Calculations on B2CsNbO6 in Pmn21 with r2SCAN yield a largest shear component of the piezoelectric tensor dij of 13.5 pC/N and a maximum thickness-shear electromechanical coupling coefficient k² of 1.7 %. Calculations on FNa3Se in Pm-3m with a symmetry test for piezoelectricity yield a largest shear component of the piezoelectric tensor dij of 0.0 pC/N. Calculations on Cs2AgBiBr6 in Fm-3m with a symmetry test for piezoelectricity yield a largest shear component of the piezoelectric tensor dij of 0.0 pC/N. Calculations on CdI2O6 in P21 with r2SCAN yield a largest shear component of the piezoelectric tensor dij of 59.4 pC/N and a maximum thickness-shear electromechanical coupling coefficient k² of 28.5 %.